Computed values

At the r2SCAN meta-GGA level, PbCuScS3 [Cmcm, orthorhombic] shows a mean net atomic charge of Pb from Bader analysis of 1.17 e, a mean net atomic charge of Cu from Bader analysis of 0.44 e, a mean net atomic charge of Sc from Bader analysis of 1.85 e and a mean net atomic charge of S from Bader analysis of -1.15 e.

According to r2SCAN meta-GGA, Hf2ZrNi4Ge4 [Immm, orthorhombic] has a mean net atomic charge of Hf from Bader analysis of 1.66 e, a mean net atomic charge of Zr from Bader analysis of 1.54 e, a mean net atomic charge of Ni from Bader analysis of -0.44 e and a mean net atomic charge of Ge from Bader analysis of -0.78 e.